SrNiH3 [Pm-3m] | r2SCAN | density: 5.08 g/cm³ | energy above competing phases: 27 meV/atom | cohesive energy: 3.15 eV/atom | states at Fermi level: 0.18 per eV per atom
trigonal Cs2SnF6 [P-3m1, no. 164] | r2SCAN+rVV10 | bulk modulus: 30 GPa